Computed values

Task: estimate the PBEsol result for the (001) facet of cubic SnNiBa (#198) (thickness t = 13.7 Å) (remark: doubtful: this method may have relaxed the cell to another structure than the given one).
Answer: surface energy σ 0.9 J/m2

Q: What does PBEsol give for the (100) facet of tetragonal MnCaAsH (#129) (thickness t = 7.6 Å)?
A: The surface energy σ is 1.3 J/m2.

Q: What does r2SCAN+D3(BJ) give for the (100) surface of Cs2ReFBr5 (I4mm) (7.5 Å film) (remark: not the ground state)?
A: The surface energy σ is 0.2 J/m2.

Task: estimate the r2SCAN+rVV10 result for the (100) surface of FeCo5Ni2 (I4/mmm) (5.2 Å film) (remark: doubtful: it includes the strain energy of another functional's geometry).
Answer: surface energy σ 2.8 J/m2